Simulation summary

compound  symmetry  system  method  remark  result
the reaction SiH3OC(CF3)(CHC(CF3)(O))* → hfac* + SiH3* on Ir(111)  -  hfac: hexafluoroacetylacetonate  harmonic transition-state theory on r2SCAN+rVV10//rev-vdW-DF2  the same calculation in rev-vdW-DF2 missed its lab check on barriers; the path may rise further; it probably has a faster way to split; only an estimate, as no saddle converged; further bonds break past the saddle  log10 kf(200 °C) in s⁻¹ 11.7; log10 kf(300 °C) in s⁻¹ 11.8; log10 kf(400 °C) in s⁻¹ 11.8; log10 of the site-normalized backward rate constant in s⁻¹ at unit coverages, 300 °C -9.6; log10 of the reactive sticking coefficient at 300 °C -3.4
alpha-Al2O3  R-3c  Mg on Al's site next to N on O's site, charge +1, spin 1/2, about C1 symmetry, nucleus: Al with 6 O at 1.83 to 1.98 Å, 2.84 Å from the atom with the most spin  HSE  the isotropic part lacks core polarization  smallest-magnitude principal component of A(²⁷Al) 15.9 MHz; principal ²⁷Al hyperfine coupling of second-largest magnitude 16.6 MHz; principal ²⁷Al hyperfine coupling of largest magnitude 23.5 MHz